Calculated properties

Task: estimate the HSE06 on r2SCAN geometries result for an O atom (bonded to 1 In, 1 Ga and 2 Zn; 3.70 Å from the defect) at an O vacancy holding two H (charge +2; as one H on metal and a hydroxyl; the missing O was bonded to 2 In and 2 Ga; nearest metals Ga at 1.8 Å, In at 2.0 Å, Ga at 2.4 Å, In at 2.6 Å and In at 3.7 Å) in a-InGaZnO4 obtained at a quenching rate of 270 K ps⁻¹ (remark: such values missed their lab check; a learned potential made the glass).
Answer: quadrupole coupling C_Q of ¹⁷O 2.82 MHz